Sc4Zn3Sn (R-3m)
functional: r2SCAN
formation energy: -0.47 eV/atom

monoclinic ZrAgZn (C2/m)
functional: r2SCAN
formation energy: -0.16 eV/atom

tetragonal MoZnGa2 (I4/mmm)
functional: r2SCAN
formation energy: -0.16 eV/atom

monoclinic Sr2PtGa (P21/m)
functional: r2SCAN
formation energy: -0.74 eV/atom

La2PdCu3As4 (P-4m2)
functional: r2SCAN
formation energy: -0.82 eV/atom

Ag5SbS4Br2 (Amm2)
functional: r2SCAN
formation energy: -0.27 eV/atom

La(TeO3)Cl (Pnma)
functional: r2SCAN
formation energy: -2.32 eV/atom

monoclinic Tl2Cr2SiTe6 (C2/m)
functional: r²SCAN+rVV10
formation energy: -0.30 eV/atom

tetragonal Sr10Ge6F (I-42m)
functional: r2SCAN
formation energy: -0.98 eV/atom

monoclinic Fr2HgI2Cl2 (P21/m)
functional: r²SCAN+rVV10
formation energy: -1.45 eV/atom

orthorhombic RaAmTa2O7 (Immm)
functional: r2SCAN
formation energy: -3.23 eV/atom

La2Cd2AsPO2 (P4mm)
functional: r2SCAN
formation energy: -2.00 eV/atom

tetragonal WRu3Si2 (P4/mmm)
functional: r2SCAN
formation energy: -0.47 eV/atom

tetragonal YSc2Pt9 (P4/mmm)
functional: r2SCAN
formation energy: -1.09 eV/atom

cubic YPtCuIn (F-43m)
functional: r2SCAN
formation energy: -0.69 eV/atom

orthorhombic Ca2LaRh (Cmcm)
functional: r2SCAN
formation energy: -0.41 eV/atom